Simulation summary

According to r²SCAN, bcc indium metal has a unit-cell parameter a of 3.762 Å.

At the LDA level, a neutral silicon-site vacancy (VSi) in Ta2Si (ditantalum silicide) (I4/mcm, #140) (24-atom cell, Si-rich) shows a defect formation energy of 3.57 eV.

At the HSE06 level, a sheet of Ti2VSnS4Se4 shows a largest atomic spin magnetic moment of 1.205 Bohr magnetons.

According to PET-OMat-S (machine-learned potential), a (010) slab of ordered GeS0.2Te0.8 (Cm, #8) (4.2 Å film) has a specific surface energy of 0.18 J/m².

According to LDA, a slab cut parallel to the (11-20) plane of KBiS2 (potassium bismuth disulfide) (about 10 Å thick) has an electron affinity (EA) of 3.47 eV.

At the r²SCAN level, a (100) slab of Ag2PdSn (Pmmn, #59) (7.0 Å film) shows a work function of 4.54 eV.

According to r²SCAN, Sr2Cu6P5 (I4/mmm, #139) has a DOS near EF (about ±0.4 eV) of 0.199 states/eV per atom.

At the PBE+D3(BJ) level, a 2D sheet of ordered BiSbSe1.5Te1.5 (Cm, #8) (3 layers) shows a cleaving energy of 0.43 J/m².

According to mBJ, ordered In0.5Ga0.5AlO3 (Cm, #8) has a theoretical band gap of 4.46 eV.

According to revPBE, a neutral selenium antisite on the sulfur site (SeS) (site 1 of 3) in a sheet of ordered SnS1.5Se0.5 (36-atom cell) has an electron affinity (EA) of 5.08 eV.

According to HSEsol, a (10-10) slab of Mg2CdO3 (P-3m1, #164) (10.6 Å film) has an ionization potential (IP) of 4.22 eV.

At the rev-vdW-DF2 level, a neutral C vacancy in YLuB4C4 (P4/m) (40-atom cell) shows a DOS near EF (about ±0.4 eV) of 0.175 states/eV per atom.

According to PBE, ordered AlAs0.5Sb0.5 (R3m, #160) has a unit-cell parameter a of 4.230 Å and a unit-cell edge length c of 20.77 Å.

At the RPBE level, a (11-20) slab of NaFeO2 (sodium ferrite) (R-3m, #166) (4.3 Å film) shows an ionization potential (IP) of 3.11 eV.

According to PBE0@PBE, ordered Hf0.5Zr0.5S2 (C2/m, #12) has a theoretical band gap of 2.29 eV.

According to PBEsol, a 2D sheet of NbMoWS6 (P1, #1) (2 layers) has a work function of 6.09 eV.